| Crystal | Space group | Theory | Result |
|---|---|---|---|
| RbAlO2 | I-42d, no. 122 | revTPSS | hole conductivity effective mass (directional harmonic mean) 1.804 mₑ |
| ZrTi2PtO | I4/mcm, no. 140 | DFT-r2SCAN | cell volume per atom 14.7 Å³ per atom |